HSE06 hybrid DFT run on B-tantalum pentoxide, molybdenum incorporated on the tantalum sublattice finished: maximum stable charge state = 1 e
HSE06 hybrid DFT run on rhombohedral molybdenum disulfide, ruthenium at an interstitial site (remark: a lower state may be missing; this method missed its lab check) finished: maximum stable charge state = 2 e
DD-RSH-CAM run on wurtzite GaN (P63mc), Cr on Ga's site (remark: this method missed its lab check) finished: maximum stable charge state = 1 e, lowest stable defect charge state = -1 e
r2SCAN with HSE06 band edges run on magnesium oxide, gold incorporated on the magnesium sublattice (remark: a further charge may be stable; this method missed its lab check) finished: maximum stable charge state = 3 e, lowest stable defect charge state = -1 e
HSE06 hybrid DFT run on hafnium oxide (Pca21), copper incorporated on the hafnium sublattice (remark: a charge may not be stable; the carriers may be the host's own; a further charge may be stable; this method missed its lab check) finished: maximum stable charge state = 4 e
r2SCAN with HSE06 band edges run on Pb2ZrTiO6 (R3m), Cu on Pb's site, on the 3a site with 9 O neighbours at a mean 2.77 Å (remark: a further charge may be stable; this method missed its lab check) finished: maximum stable charge state = 1 e
DD-RSH-CAM run on paratellurite (tellurium dioxide), phosphorus incorporated on the tellurium sublattice (remark: this method missed its lab check) finished: maximum stable charge state = 1 e, lowest stable defect charge state = -1 e
DD-RSH-CAM run on 4H-SiC (P63mc), Ge on C's site, on the 2b site with 4 Si neighbours at a mean 1.88 Å (remark: a charge may not be stable) finished: maximum stable charge state = 2 e